CaBiI (space group Cmcm)
functional: r2SCAN meta-GGA
smallest principal value of ħω_p: 0.04 eV
α_sol (flat surface): 44 %
−ε′/ε″ (633 nm): 0.26
optical reflectance for 633 nm light: 63 %
light transmittance τv of a layer of thickness 10 nm under daylight illumination: 83 %
ΔR between polarizations at 633 nm: 59 points